orthorhombic Ge4 Lu2 Mn3 Ni1 (C222) by r2SCAN (remark: doubtful) => transverse speed of sound in a polycrystal 2.424 km/s, elastic Debye temperature 312.5 K
tetragonal As4 Cd1 Ga1 In1 Sn1 (I-4) by rev-vdW-DF2 => transverse speed of sound in a polycrystal 1.648 km/s, elastic Debye temperature 181.9 K